{"formula": "triclinic Cr-Al compound Cr4Al11", "sg": "P-1", "xc": "PBEsol+DMFT", "long-time d-shell moment in the paramagnet (maximum over sites) [μB]": 1.703, "highest instantaneous on-site magnetic moment of the d electrons [μB]": 2.557}
{"formula": "monoclinic Ca2Cu2Cr2TeS5", "sg": "Pm", "xc": "PBEsol+DMFT", "long-time d-shell moment in the paramagnet (maximum over sites) [μB]": 3.200, "highest instantaneous on-site magnetic moment of the d electrons [μB]": 3.397}